Calculated properties

[r2SCAN meta-GGA] hexagonal GdPPt (P-6m2), (11-20) surface plane, d_slab = 10.3 Å: workfunction = 4.0 eV
[MACE-MPA-0 (machine-learned potential)] rhombohedral CSc5 (R-3m): isotropic shear modulus μ (Hill approximation) = 34.33 GPa, isotropic Young's modulus in the Voigt–Reuss–Hill (VRH) scheme = 85.93 GPa, second-order elastic constant C11 = 137.1 GPa, second-order elastic constant C12 = 43.33 GPa, second-order elastic constant C13 = 23.52 GPa, second-order elastic constant C33 = 84.63 GPa
[r2SCAN meta-GGA] hexagonal IrMn2N (P-6m2), Fe substituting for Mn, 1-in-18 replacement: unit cell dimension a = 2.650 angstrom, length of lattice vector c = 6.602 angstrom, mean distance between the dopant and its 3 nearest neighbours = 1.948 angstrom, relative change in volume per atom = -0.042 %
[DFT (PBEsol)] trigonal CrMoN4Ti2 (P3m1): second-order elastic constant C44 = 215.4 GPa, νH = 0.238, longitudinal sound speed in the polycrystalline material = 9.410 km/s, transverse acoustic velocity vT in polycrystalline form = 5.517 km/s, ΘD (elastic) = 870.9 K
[HSE06 hybrid DFT] trigonal Cd5MgS4Te2 (P3m1): calculated maximum gap around the Fermi energy = 0.785 eV, calculated E_LUMO − E_HOMO = 0.785 eV
[r2SCAN+D3(BJ)-ATM] beta-strontium orthosilicate (P21/c), Cd substituting for Si, 1-in-4 replacement: calculated maximum gap around the Fermi energy = 2.928 eV, calculated E_LUMO − E_HOMO = 0.566 eV
[HSE06 hybrid DFT] orthorhombic AgAlAu (Fmm2): electronic density of states near the Fermi level (within about 0.4 eV) = 0.206 states/eV per atom
[r2SCAN meta-GGA] monoclinic Sn2TiZr5 (Pm): formation energy = -0.4 eV per atom
[TPSS] Sr2SnBiO6 (Fm-3m): volume = 15 Å³ per atom
[MACE-MPA-0+D3(BJ) (machine-learned potential)] BiSiTe3, neutral Te vacancy in a sheet, 30-atom supercell, elemental reference states: formation enthalpy = 1.2 eV
[HSE06 hybrid DFT] Cd2Zn4SeTe5 (P1), neutral Zn vacancy (site 1 of 4), 24-atom cell: calculated maximum gap around the Fermi energy = 1.391 eV, calculated E_LUMO − E_HOMO = 0.000 eV
[r2SCAN+rVV10+SOC] TiW2Mo4Al (R-3m): electronic density of states near the Fermi level (within about 0.4 eV) = 0.746 states/eV per atom